When the reaction (MeCp)* → cyclo[C(CH2)CHCHCHCH]* + H* on Al/Sc-terminated Al3Sc(111) is calculated with harmonic transition-state theory on r2SCAN+rVV10//rev-vdW-DF2 (remark: the same calculation in rev-vdW-DF2 missed its lab check on barriers), the log10 of the forward rate constant in s⁻¹ (200 °C) is 0.4, the log10 of the forward rate constant in s⁻¹ (300 °C) is 2.5, the log10 of the forward rate constant in s⁻¹ (400 °C) is 4.1 and the log10 of the backward rate constant in s⁻¹ (300 °C, per site at unit coverages) is 2.3.

When the reaction O-H* + Zr(NMe2)4 → O-Zr(NMe2)3* + HNMe2 (first ligand exchange) on hydroxylated monoclinic ZrO2(-111), with 4.5 bridging OH per nm² (1.33 nm² cell) is calculated with transition-state theory on HSE06-D3(BJ)//r2SCAN+rVV10 (remark: r2SCAN+rVV10 missed its lab check on barriers; a higher saddle may lie on the way; a lower path may exist), the log10 of the rate constant of crossing the barrier in s⁻¹ (from the adsorbed state, 100 °C) is 9.7, the log10 of the rate constant of crossing the barrier in s⁻¹ (from the adsorbed state, 200 °C) is 10.4, the log10 of the rate constant of crossing the barrier in s⁻¹ (from the adsorbed state, 300 °C) is 10.9 and the log10 of the rate constant of crossing the barrier in s⁻¹ (from the adsorbed state, 400 °C) is 11.2.

We ran RPBE//rev-vdW-DF2 on C2 adsorbed on Al-terminated θ-CuAl2(001) (remark: the same calculation in rev-vdW-DF2 missed its lab check) and found that its formation energy (against CH4(g) and H2(g)) is 4.19 eV.

We ran PBE0-D3(BJ) on r2SCAN+rVV10 geometries on the reaction B-N + H2 → B-H + H-N of one molecule with one B-N bond in amorphous BN with sp² bonding (at one 1.46 Å bond picked as typical, with the attacked B bonded to 3 N, and the leaving N to 3 B at angles of 119° and 129° to the bond) (remark: the same calculation in r2SCAN+rVV10 missed its lab check on reaction energies; the glass is a bond-switching model; the attacked bond doesn't fully break) and found that its reaction energy (from the free gas and the empty glass, negative if favourable) is 0.69 eV.

When interstitial Ru in amorphous HfSiO4 (charge +3, Fermi level at mid-gap, mean over cells' lowest sites) is calculated with DD-PBE0 on r2SCAN geometries (remark: not checked against measurements; a learned potential made the glass), the solution energy (against a free Ru atom) is -2.31 eV.

We ran r2SCAN+rVV10 on the removal of one surface atom as HfF4(g) on rearranged form of bare monoclinic HfO2(001), after adsorbing 17.1 HF per nm² (1.05 nm² cell) (remark: not checked against measurements; a rebuilt layer, which a real surface needn't reach; an upper bound) and found that its removal energy (at the easiest site found, with any ligands taken from the surface) is 3.14 eV.

When the reaction Mo(N(CH3)2)2(NH3)* → Mo(HN(CH3)2)(N(CH3)2)(NH2)* on Mo/N-terminated β-Mo2N(001) is calculated with r2SCAN+rVV10//rev-vdW-DF2 (remark: this method puts whole depositions too far uphill), the reaction energy (each species adsorbed separately) is 0.00 eV.

When Zn_Sn substitutional impurity in free-standing monolayer SnS with a puckered honeycomb lattice is calculated with dielectric-dependent range-separated hybrid r2SCAN (remark: an unsure charge correction; such values missed their lab check), the transition level above valence band (+2/0) is 0.46 eV, the transition level below conduction band (+2/0) is 2.62 eV and the transition level relative to the vacuum level (+2/0) is -5.21 eV.

We ran harmonic transition-state theory on RPBE//rev-vdW-DF2 on the reaction CoCl* → Co* + Cl* on Si-terminated CoSi2(111) precovered with 16.1 Si per nm² (1.12 nm² cell) and found that its log10 of the forward rate constant in s⁻¹ (200 °C) is 8.7, its log10 of the forward rate constant in s⁻¹ (300 °C) is 9.4, its log10 of the forward rate constant in s⁻¹ (400 °C) is 9.9 and its log10 of the backward rate constant in s⁻¹ (300 °C, per site at unit coverages) is 9.7.

When the aqueous equilibrium [Sb(HO2)2(OH)4]⁻ + H2O2 ⇌ [Sb(HO2)3(OH)3]⁻ + H2O (ligand, in any protonation state: peroxide) is calculated with ωB97M-V/SMD//B3LYP-D4 with no outer waters (remark: not checked against measurements, and ωB97M-V/SMD's mean absolute error on binding constants is 8.1 log units), the log10 of the equilibrium constant at 25 °C is -1.9 and the standard Gibbs energy of reaction at 25 °C is 11.1 kJ/mol.

When the second intermediate in the aqueous cleavage of the Sn-O bond of Sn(CH3)(OH)2-OSn(OH)2CH3 (a cluster model of a tin-oxo resist) by H2O2 (keeping its O-O bond) (3 further explicit waters, etchant at 1 mol/L, a path on which the metal first binds the new group; at this point: with the bond whole and a new group other than water on the metal) is calculated with ωB97M-V/SMD//B3LYP-D4, the Sn-O Wiberg bond order (bond to the leaving group) is 0.44, the intrinsic atomic orbital charge on the central Sn is 1.84 e and the intrinsic atomic orbital charge on the leaving O is -0.85 e.

When the etch step (*Si)GeHCl2 + HF(g) + H2O(g) → *SiH + GeHCl2F(g) + H2O(g) (HF breaking the last Ge-Si back bond, with H2O as the proton's relay) on Si(111), with one H on each top Si atom (1.15 nm² cell) is calculated with r2SCAN+rVV10 (remark: its k-points omit Γ, so the gap may be too wide), the computed gap of the thin slab with its surface states (before the step) is 1.43 eV, the computed gap of the thin slab with its surface states (at the transition state) is 1.44 eV and the computed gap of the thin slab with its surface states (after the step, with any gaseous product gone) is 1.43 eV.